First-principles data

Nb(110) with 4.9 Cl/nm² on the terrace, etch step *NbCl4 + *Cl → NbCl5(g) (the Nb is an adatom, and takes Cl from the terrace), cell area 1.23 nm² by r²SCAN+rVV10 (remark: not checked against measurements; its electronic state is in doubt) -> ΔE_reaction (product adsorbed, most stable form found) 0.70 eV, product desorption energy from the most stable adsorption geometry found 5.96 eV
dissociation of an adsorbed C6 chain into CCCC* and C2* on the Al/Ir-terminated IrAl(110) surface, chain-C6: a chain of bare carbon atoms by optB88-vdW//rev-vdW-DF2 (remark: not checked against measurements) -> reaction energy with each species adsorbed separately -0.17 eV
reaction Ir(cod)(Cp)* + O* → Ir(Cp)* + cyclo[CH(O)CH2CH2CHCHCH2CH2CH]* on Ir(111), cod: 1,5-cyclooctadiene by RPBE//rev-vdW-DF2 (remark: this method puts whole depositions too far uphill) -> reaction energy with each species adsorbed separately -0.97 eV
amorphous Si2N2O slab bearing NH2 (1.7 nm⁻²), OH (3.4 nm⁻²) and NH (3.4 nm⁻²), reaction N-H* + Si3H8 → N-SiH(SiH3)2* + H2, supercell area of 1.18 nm² by optB88-vdW//r²SCAN+rVV10 (remark: not checked against measurements; its edge-sharing tetrahedra may be unusually reactive; one patch of a glass that a learned potential made; the slab has a lower form) -> E(adsorbed products) − E(separated reactants) -0.85 eV, ΔE_rxn (separated reactants → separated products) -0.79 eV, E_des of the gaseous product 0.06 eV
the reaction CH2CHCHCH2O* + O* → CH2CHCHCHO* + OH* on Ru(0001) by rev-vdW-DF2 (remark: not checked against measurements) -> reaction energy with each species adsorbed separately 0.28 eV
reaction Mo((CH3)3CN)(N(CH3)2)* → Mo((CH3)3CN)* + N(CH3)2* on Si-terminated Mo5Si3(110) by optB88-vdW//rev-vdW-DF2 (remark: this method puts whole depositions too far uphill; a ligand is bound by another atom than usual) -> reaction energy with each species adsorbed separately -0.08 eV
the reaction BHCl2* → BHCl* + Cl* on W(110) by RPBE//rev-vdW-DF2 (remark: not checked against measurements) -> reaction energy with each species adsorbed separately -0.89 eV
elementary step CH3C(CH)NC* → CH3CCH* + CN* on CoSi(100) with mixed Co/Si termination by rev-vdW-DF2 (remark: not checked against measurements) -> reaction energy with each species adsorbed separately 0.43 eV